First-principles data

| crystal | symmetry | case | method | remark | result |
|---|---|---|---|---|---|
| (0001) surface of β-Si3N4 with 6.0 OH and 6.0 NH groups per square nanometre | - | reaction OH* + AcOH → OAc* + H2O (AcOH = acetic acid), A = 1.50 nm² per cell | rev-vdW-DF2//r2SCAN+rVV10 | not checked against measurements; the slab has a lower form | ΔE_r for forming the adsorbed products from the non-interacting reactants -0.14 eV; overall reaction energy, separated reactants to separated products 0.00 eV; ΔE_des (gaseous product) 0.15 eV |
| zinc-blende gallium monophosphide | #216 | H(P) | DD-RSH-CAM | - | r_min(H–Ga), charge state q = -2 1.63 Å; H displacement from the ideal lattice site, charge state -2 1.10 Å |
| TiN (100), bare | - | reaction Ru(chd)(CO)3 → RuC9H8O3* (in which its C bonds to the surface's N; Ru(chd)(CO)3 = tricarbonyl(1,3-cyclohexadiene)ruthenium), A = 1.16 nm² per cell | r2SCAN+rVV10 | - | C-N distance of the bond formed in the reaction, in the product geometry 1.39 Å |
| InMe3 adsorbed on hydroxylated monoclinic ZrO2(-111), with 4.5 bridging OH per nm² | - | adsorbed without dissociation, 0.75/nm² | RPA@PBEsol//r2SCAN+rVV10 | not checked against measurements; a bond of the surface opens | adsorption energy E_ads (negative = exothermic) -1.13 eV |
| beta-gallium sesquioxide | #12 | N(O)-V(O) associate, q = +2, S = 1/2, 4-fold and 3-fold coordinated O sites with mean Ga–O distances of 2.01 and 1.87 Å, approximate C1 symmetry | r2SCAN on HSE06 geometries | - | net unpaired spin on all gallium atoms combined -0.01 electrons; net unpaired spin on all nitrogen atoms combined 0.86 electrons; net unpaired spin on all oxygen atoms combined 0.15 electrons |
| monoclinic HfO2 | P21/c | Mo on Hf's site, in its lowest form at each charge | hybrid DFT (HSE06) | the supercell may bias an open shell's anisotropy; not checked against measurements | formation energy relative to the unstrained crystal at -1.5% hydrostatic volume strain, charge +1, Fermi energy at the valence band edge -98 meV; formation energy relative to the unstrained crystal at +1.5% hydrostatic volume strain, charge +1, Fermi energy at the valence band edge 84 meV; strain-induced shift in formation energy under -2% in-plane biaxial strain on (001), q = +1, E_F = E_VBM -306 meV; strain-induced shift in formation energy under +2% in-plane biaxial strain on (001), q = +1, E_F = E_VBM 200 meV; change in defect formation energy at -1% strain under uniaxial stress along [100], charge state +1, Fermi level at the VBM -66 meV; change in defect formation energy at +1% strain under uniaxial stress along [100], charge state +1, Fermi level at the VBM 65 meV |
| H:Si0.5Ge0.5(100)-(2×1) with both atoms of every dimer singly H-terminated | - | surface Ge atom (bonded to H and 2 Ge, and to Cl of the adsorbate; level with the adsorbate-free surface's top heavy atom) beside reacted Cl2 (split into Cl (on Ge) and Cl (on Si)), surface coverage 0.82 nm⁻² | PBEsol ΔSCF on r2SCAN+rVV10 geometries | one random arrangement of the alloy; a 3p hole stands in for the 3d one; other products may be lower | Ge 3d5/2 BE (vs. E_vac of the adsorbate-free surface, one-point calibration to experiment) 34.44 eV; XPS chemical shift of Ge 3d5/2 from the substrate component 0.75 eV |
| Al_Ni in a-Zr61Ni39 | - | mean of the per-site values | RPBE on r2SCAN geometries | not checked against measurements; a learned potential made the glass; only 2 sites gave a value | substitution energy with bulk Al and bulk Ni as reference states -0.01 eV |
| SiH2N(CH3)2* → N(CH3)2* + SiH2* on Ru/Si-terminated RuSi(110) with the CsCl structure | - | - | RPBE//rev-vdW-DF2 | not checked against measurements | surface reaction energy ΔE, each adsorbate in its own cell 1.01 eV |
| 2H-aluminium nitride | - | N(Al), spin magnetic moments of 2 and 1 μB in charge states -2 and -3, respectively, metastable in charge state -3 | DFT (r2SCAN) | such barriers missed their lab check, and real ones can be far lower | classical electron capture barrier at charge -2 from the configuration coordinate diagram 0.01 eV; E_b (Marcus), electron capture, q = -2 0.00 eV |
| Langmuir–Hinshelwood reaction HCl(a) + O(a) → OH(a) + Cl(a) on the Si-terminated (011) face of IrSi (Miller indices for b < a < c) | - | - | optB88-vdW//rev-vdW-DF2 | the same calculation in rev-vdW-DF2 missed its lab check | E_TS − E_IS, with the reactants adsorbed separately as the initial state 0.14 eV |
| bare rutile TiO2(110) | - | etch step CH3Cl(g) → CH3 (on 1 O) + Cl (on 1 Ti) (CH3Cl breaking its C-Cl bond), 1.15 nm² cell | RPBE//r2SCAN+rVV10 | not checked against measurements; sensitive to the slab's thickness | activation energy E_a, referenced to the adsorbed state 2.01 eV; energy of the TS referenced to the separated reactants 2.06 eV; transition-state energy relative to the final state, E_TS − E_FS 2.43 eV; overall energy barrier (largest energy rise from any state to any later state) 2.06 eV |